DFT results

* Lu2ZnGe2 in Immm, orthorhombic, on the lattice of Lu2ZnSi2: r2SCAN meta-GGA DOS within ~0.2 eV of E_F 0.542 states/eV per atom, G_Hill 65.22 GPa, E_VRH 163.5 GPa, Hill-averaged Poisson ratio 0.253, longitudinal wave velocity of the polycrystalline aggregate 4.461 km/s, polycrystalline shear wave velocity 2.564 km/s
* KZr3O6 in Cm, monoclinic: HSE06 hybrid DFT DOS within ~0.2 eV of E_F 0.180 states/eV per atom
* Mo2As3 in C2/m, -2% uniaxial strain along [001]: r2SCAN meta-GGA DOS within ~0.2 eV of E_F 0.375 states/eV per atom, strain-induced change in total energy 3.850 meV atom⁻¹, tension-positive uniaxial stress -3.527 GPa
* FePd6Co in P4/mmm, tetragonal: DFT-LDA DOS within ~0.2 eV of E_F 1.407 states/eV per atom, spin polarization P close to the Fermi level -61.25 %, largest local magnetic moment (spin contribution) 3.192 μ_B
* La2Au3Al4Ge in P-4m2: HSEsol+SOC DOS within ~0.2 eV of E_F 0.310 states/eV per atom
* Fe2NiAl3 in P4/mmm: DFT (PBEsol) DOS within ~0.2 eV of E_F 0.788 states/eV per atom, spin polarization P close to the Fermi level -54.60 %, largest local magnetic moment (spin contribution) 0.465 μ_B
* MgBi2N in P63/mmc: HSE06 hybrid DFT (remark: doubtful) DOS within ~0.2 eV of E_F 0.442 states/eV per atom
* rock-salt InP in Fm-3m: DFT (PBEsol) DOS within ~0.2 eV of E_F 0.524 states/eV per atom, avg. Fermi velocity v_F 7.590 10⁵ m/s, G_Hill 40.55 GPa, E_VRH 105.3 GPa, elastic constant C11 178.4 GPa, elastic constant C12 41.57 GPa [experiment: InP (F-43m): shear modulus = 33 GPa, Young's modulus = 89 GPa]
* NbO in P4/nmm, on the lattice of VO: PBEsol+U DOS within ~0.2 eV of E_F 0.354 states/eV per atom, avg. Fermi velocity v_F 6.979 10⁵ m/s
* Ba2HfTaO6 in P4/mmm, tetragonal, -2% biaxial strain in the (110) plane: DFT (PBEsol) DOS within ~0.2 eV of E_F 0.219 states/eV per atom, strain-induced change in total energy 15.43 meV atom⁻¹, average in-plane stress (tensile positive) -9.008 GPa
* Cu3In2 in P-3m1, trigonal: DFT-LDA DOS within ~0.2 eV of E_F 0.246 states/eV per atom
* HfSiC2 in Pmm2, orthorhombic: rev-vdW-DF2 DOS within ~0.2 eV of E_F 0.380 states/eV per atom
* Sr2Pd4ZnGe3 in P-4m2, on the lattice of Sr2Pd4ZnSi3: WC DOS within ~0.2 eV of E_F 0.499 states/eV per atom
* Sc2Ti6N in Fm-3m, cubic: revTPSS DOS within ~0.2 eV of E_F 1.271 states/eV per atom
* CoNiW2P4 in P-3m1, trigonal: DFT (PBEsol) DOS within ~0.2 eV of E_F 0.317 states/eV per atom
* Mo4Co3Ir in Pmm2, orthorhombic: r2SCAN meta-GGA DOS within ~0.2 eV of E_F 0.900 states/eV per atom